According to PET-OMat-S (machine-learned potential), a neutral P vacancy (site 4 of 4) in ordered Ga₀.₂₅Al₁.₇₅NP in Cm (pure-element reservoirs, 48-atom supercell) has a defect formation energy of 1.34 eV.
At the PBEsol level, the (10-11) surface of CeTi2O6 in P-31m (13.0 Å film) shows a surface formation energy of 0.74 J/m^2.
According to PET-OMAD-S (machine-learned potential), the (100) surface of BaIn3Bi in I4mm (4.9 Å film) (remark: doubtful: the cells may differ in a second way, such as a distortion that only some of them made, so their differences needn't come from the stated change) has a surface formation energy of 0.42 J/m^2.
At the TASK level, a Hg substitutional on In (site 1 of 4) in Al₃In₄P₆As in R3m (1 of 12 replaced) shows a calculated max. energy gap near EF of 1.812 eV and a calculated HOMO-LUMO gap of 0.000 eV.
At the WC level, InAg₂Ca in P6₃/mmc (remark: doubtful: it includes the strain energy of another functional's geometry) shows a formation energy per atom of -0.33 eV/atom.
According to HSE06, the (001) facet of Sc₃Se in Cmcm (thickness t = 4.2 Å) has a calculated energy gap of 0.00 eV.
According to MVS, IrNiRu2Cu2 in C2/m has an average DOS within approximately ±0.4 eV of the Fermi level of 1.020 states/eV per atom.
According to PBEsol, a neutral In vacancy in In₂SrN₂ in P6₃/mmc (pure-element reservoirs, 40-atom supercell) has a defect formation energy of 4.32 eV.
At the r2SCAN level, the (110) facet of Al₅Ni₂CoRu₂ in P4mm (thickness t = 8.3 Å) shows an average DOS within approximately ±0.2 eV of the Fermi level of 0.490 states/eV per atom.
At the AM05 level, the (10-10) surface of Mg2Pd3Sn in P-3m1 (11.7 Å film) shows an average DOS within approximately ±0.2 eV of the Fermi level of 0.369 states/eV per atom.
According to SCAN+rVV10, Se substituting for P (next to 4 Al) in Al3BP2As2 in Pmm2 (1 in 18) has a calculated max. energy gap near EF of 0.982 eV and a calculated HOMO-LUMO gap of 0.000 eV.
According to r2SCAN, a 2D slab of ordered Zr₀.₇₅Ti₀.₂₅S₂ has a unit cell dimension a of 7.262 angstrom and a thickness t measured between outermost atomic centres of 2.918 angstrom.